DFT results

zinc-blende AlAs (F-43m), interstitial Ta | HSE06 | distance between Ta and its nearest neighbor Al in the +2 charge state 2.67 Å | distance between Ta and its nearest neighbor Al in the +1 charge state 2.56 Å | distance between Ta and its nearest neighbor Al in the 0 charge state 2.54 Å
polar orthorhombic (Pca21) ZrO2 with Gd on 6.25% of the cation sites, Si on 3.12% of the cation sites and compensating vacancies on 1.56% of the O sites, stress-free, one quasi-random Zr29Gd2SiO63 cell, uniform polarization reversal with oxygen crossing the cation planes, through Pbcm | HSE06 on r2SCAN+rVV10 geometries (remark: not checked against measurements) | activation barrier for ferroelectric switching 152.8 meV per formula unit
isolated neutral Sb–Bi atom pair, most stable electronic state found, E = 0 for the dissociated atoms | scalar-relativistic CCSD(T) (remark: not checked against measurements; lacks spin-orbit coupling, which matters here) | potential energy of interaction with the atoms 2 Å apart 3.027 eV | potential energy of interaction with the atoms 2.2 Å apart -0.771 eV | potential energy of interaction with the atoms 2.4 Å apart -2.230 eV
monoclinic HfO2 (P21/c), N on O's site next to N on O's site, charge +3, spin 1/2, on the O site with 3 Hf at a mean 2.08 Å and the O site with 3 Hf at a mean 2.08 Å, about C1 symmetry, nucleus: O with 4 Hf at 2.14 to 2.24 Å, 2.6 Å from the atom with the most spin | HSE06 | smallest-magnitude principal value of the ¹⁷O hyperfine tensor -1.33 MHz | oxygen-17 hyperfine interaction tensor eigenvalue with the middle absolute value -1.50 MHz | ¹⁷O HFC principal value Aii (greatest in magnitude) -5.69 MHz | A_iso^core(¹⁷O) 0.84 MHz
low-density a-InGaZnO₄ (ρ = 5.53 g/cm³), In atom (bonded to 6 O; to 5 O without the defect; 3.61 Å from the defect) at an O vacancy holding one H (charge +1; as H on metal; the missing O was bonded to 1 In, 2 Ga and 1 Zn; nearest metals Ga at 1.7 Å, In at 2.5 Å, Ga at 2.6 Å, Zn at 2.7 Å and Ga at 3.4 Å) | HSE06 on r2SCAN geometries (remark: such values missed their lab check, which had only other elements; a learned potential made the glass) | ¹¹⁵In NQCC (C_Q) 187 MHz
clean Si(001)-2×1, with its top layer of Ge, reaction SiH4(g) → SiH3* + H* (dissociative adsorption) at the two atoms of one dimer (bare Ge and bare Ge), 2.36 nm² cell | transition-state theory on r2SCAN+rVV10 (remark: this method missed its lab check on barriers) | log10 k_ads→TS (k in s⁻¹) at 800 °C 9.5
β-Si₃N₄(0001) surface terminated with 6.0 F and 6.0 NH per nm², reaction Si* + F* + Ga(NMe2)3(g) → Si(NMe2)* + GaF(NMe2)2(g) at a top Si atom (originally bonded to 3 N and 1 F), 1.50 nm² surface cell | ωB97M-V//r2SCAN+rVV10 (remark: not checked against measurements) | reaction energy for uptake of the ligand 0.16 eV
bare CoSi2(111), ending in a Si-Co-Si trilayer, adsorbed atomic F, coverage 0.91 per nm² | r2SCAN on r2SCAN+rVV10 geometries | post-adsorption work function φ 5.43 eV